Computed values

Within r2SCAN meta-GGA, Ti in dilute solid solution in hexagonal divanadium nitride is found to have a ΔH_sol(Ti on V site) of -1.13 eV, a solution energy of Ti on the V site at saturation of 0.20 eV, a volume change per Ti atom substituting for V of 2.3 Å^3 and a Ti–vacancy binding energy for Ti on the V site of -0.04 eV.